Crystal; Method; Remark; Theoretical energy gap of the insulator [eV]
amorphous Hf0.7Al0.3O1.13N0.48 on single-layer MoTe2; dielectric-dependent PBE0; "a learned potential made the glass; this method failed its lab check"; 4.575